DFT (r2SCAN) predicts that B on Si's site next to Hf on Si's site in β-Si3N4 (space group P63/m) (charge -1, C1 but nearly Cs symmetry, atom: the defect's B, with 4 N as neighbours) has a largest principal self-force constant with all other atoms frozen of 26.7 eV/Å², a second-largest eigenvalue of the single-atom Hessian (all other atoms frozen) of 23.3 eV/Å² and a self-force constant along the softest principal axis with the rest of the lattice frozen of 11.2 eV/Å².
DFT (r2SCAN) gives a Ge substitutional next to interstitial Si in diamond cubic elemental silicon (space group Fd$\bar{3}$m, #227) (charge +2, C2v symmetry, atom: the defect's Si, with 9 Si and 1 Ge as neighbours) a largest principal self-force constant with all other atoms frozen of 6.07 eV/Å², a second-largest eigenvalue of the single-atom Hessian (all other atoms frozen) of 5.95 eV/Å² and a self-force constant along the softest principal axis with the rest of the lattice frozen of 5.92 eV/Å².
DFT (r2SCAN) predicts that Al at the Hf position next to N at the O position in monoclinic hafnium(IV) oxide (charge +3, at a 3-fold site of O, C1 symmetry, atom: the defect's N, with 2 O, 1 Al and 1 Hf as neighbours) has a largest principal self-force constant with all other atoms frozen of 51.4 eV/Å², a second-largest eigenvalue of the single-atom Hessian (all other atoms frozen) of 32.2 eV/Å² and a self-force constant along the softest principal axis with the rest of the lattice frozen of 8.63 eV/Å².
DFT (r2SCAN) predicts that C on Si's site next to interstitial Li in α-quartz SiO2 (space group P3221) (charge +1, C2 symmetry, atom: the defect's C, with 4 O as neighbours) has a largest principal self-force constant with all other atoms frozen of 44.5 eV/Å², a second-largest eigenvalue of the single-atom Hessian (all other atoms frozen) of 38.4 eV/Å² and a self-force constant along the softest principal axis with the rest of the lattice frozen of 34.0 eV/Å².
DFT (r2SCAN) predicts that Mg at the Si position next to an interstitial O atom in 4H-carborundum (space group P6$_3$mc, #186) (4H polytype, charge -2, C1 symmetry, atom: the defect's O, with 1 C, 1 Si and 1 Mg as neighbours) has a largest principal self-force constant with all other atoms frozen of 58.6 eV/Å², a second-largest eigenvalue of the single-atom Hessian (all other atoms frozen) of 21.7 eV/Å² and a self-force constant along the softest principal axis with the rest of the lattice frozen of 2.81 eV/Å².